hexagonal-diamond Ge(10-11) surface, 14.0 Å slab, dangling bonds saturated with H by DFT-LDA (remark: doubtful: it includes the strain energy of another functional's geometry) => surface energy relative to the bulk and H2 molecules 0.208 J/m²
3C-SiC(110) surface, 9.3 Å slab, dangling bonds saturated with H by PET-MAD-S 1.6+D3(BJ) (machine-learned potential) => surface energy relative to the bulk and H2 molecules 0.271 J/m²
zinc-blende SiGe [F-43m], (110) surface, 5.9 Å film, hydrogen-capped by DFT (PBEsol) => surface energy relative to the bulk and H2 molecules 0.257 J/m²